DFT results

According to RPBE//rev-vdW-DF2, the reaction Ti(N(CH3)2)(NH3)* → Ti(N(CH3)2)(NH2)* + H* on N/Ti-terminated TiN(100) (remark: the barrier may be too low, as DFT didn't follow the whole path) has an intrinsic activation energy of the surface step, from the adsorbed reactant of 0.40 eV. According to r2SCAN+rVV10//rev-vdW-DF2, H<sub>2</sub>O(ads) → OH(ads) + H(ads) on the Mo(110) surface (remark: the same calculation in rev-vdW-DF2 missed its lab check) has an intrinsic activation energy of the surface step, from the adsorbed reactant of 0.37 eV and an energy of the activated complex relative to the reactant in the gas phase of -0.43 eV. At the RPBE//rev-vdW-DF2 level, the surface reaction cyclo[CH(SiH<sub>3</sub>)CHCHCHCH](ads) → Cp(ads) + SiH<sub>3</sub>(ads) on Si-terminated MnP-type RhSi(011) (b < a < c setting) (remark: a pose with a barely broken bond is lower; it probably has a faster way to split; only an estimate, as no saddle converged) shows an intrinsic activation energy of the surface step, from the adsorbed reactant of 0.35 eV. At the RPBE//rev-vdW-DF2 level, the decomposition of adsorbed HCN to adsorbed CH and adsorbed N on the silicon-terminated (10-11) face of hexagonal MoSi<sub>2</sub> (remark: a much lower path may exist) shows an intrinsic activation energy of the surface step, from the adsorbed reactant of 1.57 eV and an energy of the activated complex relative to the reactant in the gas phase of 0.41 eV. According to optB88-vdW//rev-vdW-DF2, Al(CH2CHCH2)Cl2* dissociation into AlCl2* and CH2CHCH2* on the Al/Co-terminated CoAl(110) surface (remark: the same calculation in rev-vdW-DF2 missed its lab check; the saddle has no imaginary mode on a rigid slab; the top lies below the separated reactants or products) has an intrinsic activation energy of the surface step, from the adsorbed reactant of -0.01 eV and an energy of the activated complex relative to the reactant in the gas phase of -2.85 eV. At the RPBE//rev-vdW-DF2 level, the reaction CH2CH* → C2H2* + H* on Ni(111) shows an intrinsic activation energy of the surface step, from the adsorbed reactant of 0.35 eV. At the rev-vdW-DF2 level, CH<sub>3</sub>C(C)CHC(C)CH<sub>3</sub>(ads) → CH<sub>3</sub>C(C)CHC(C)CH<sub>2</sub>(ads) + H(ads) on the Ru(0001) surface (remark: this method missed its lab check) shows an intrinsic activation energy of the surface step, from the adsorbed reactant of 1.02 eV. According to r2SCAN+rVV10//rev-vdW-DF2, the reaction cyclo[CH2CH2CH2CH2CH2CH2CHCH]* → cyclo[CH2CH2CH2CHCH2CH2CHCH]* + H* on Cu(111) (remark: the same calculation in rev-vdW-DF2 missed its lab check) has an intrinsic activation energy of the surface step, from the adsorbed reactant of 1.62 eV and an energy of the activated complex relative to the reactant in the gas phase of 0.52 eV. At the r2SCAN+rVV10//rev-vdW-DF2 level, the fragmentation of Ir(211)-bound BH<sub>2</sub>OC(CF<sub>3</sub>)(CHC(CF<sub>3</sub>)(O)) into BH<sub>2</sub> and hexafluoroacetylacetonate (hfac) adsorbates (hfac: hexafluoroacetylacetonate) (remark: the same calculation in rev-vdW-DF2 missed its lab check; a bond is so stretched that an adsorbate may be little more than its pieces; a lower path, on which other bonds change too, may exist; the barrier may be far too high, as the path may not begin at the reactant's lowest pose; further bonds break past the saddle) shows an intrinsic activation energy of the surface step, from the adsorbed reactant of 0.84 eV. At the rev-vdW-DF2 level, the reaction ScCl3* → ScCl2* + Cl* on Al/Sc-terminated Al3Sc(111) precovered with 10.3 Sc per nm² (1.16 nm² cell) (remark: this method missed its lab check on clean surfaces' barriers; it may split as it lands) shows an intrinsic activation energy of the surface step, from the adsorbed reactant of 0.39 eV. According to rev-vdW-DF2, the reaction SiCl3N(C(CH3)(NCH3))(CH3)* → SiCl2N(C(CH3)(NCH3))(CH3)* + Cl* on Si-terminated IrSi(011) (axes b < a < c) (remark: this method missed its lab check; a lower, chelated state may have been missed; DFT didn't follow the whole path) has an intrinsic activation energy of the surface step, from the adsorbed reactant of 0.43 eV. According to rev-vdW-DF2, dissociation of adsorbed AlClF into AlCl* and F* on Al-terminated RuAl(100) (remark: this method missed its lab check) has an intrinsic activation energy of the surface step, from the adsorbed reactant of 0.63 eV. At the rev-vdW-DF2 level, CH<sub>3</sub>C(CH<sub>2</sub>)NH<sub>2</sub>(ads) → CH<sub>3</sub>C(CH)NH<sub>2</sub>(ads) + H(ads) on the Rh(111) surface (remark: this method missed its lab check) shows an intrinsic activation energy of the surface step, from the adsorbed reactant of 0.35 eV and an energy of the activated complex relative to the reactant in the gas phase of -1.54 eV. At the rev-vdW-DF2 level, SiCl<sub>3</sub>N(CH<sub>3</sub>)<sub>2</sub>* dissociation into N(CH<sub>3</sub>)<sub>2</sub>* and SiCl<sub>3</sub>* on the Ni/Si-terminated NiSi(111) surface (remark: this method missed its lab check; only an estimate, as no saddle converged; further bonds break past the saddle) shows an intrinsic activation energy of the surface step, from the adsorbed reactant of 0.90 eV and an energy of the activated complex relative to the reactant in the gas phase of 0.18 eV. According to RPBE//rev-vdW-DF2, the reaction Ta(N(CH3)2)5(NH2)* → Ta(N(CH3)2)5(NH)* + H* on N-terminated ε-TaN(10-11) has an intrinsic activation energy of the surface step, from the adsorbed reactant of 0.87 eV. According to optB88-vdW//rev-vdW-DF2, the reaction NH<sub>2</sub>(a) → NH(a) + H(a) on Al-terminated γ-TiAl(110) (remark: the same calculation in rev-vdW-DF2 missed its lab check) has an intrinsic activation energy of the surface step, from the adsorbed reactant of 0.94 eV.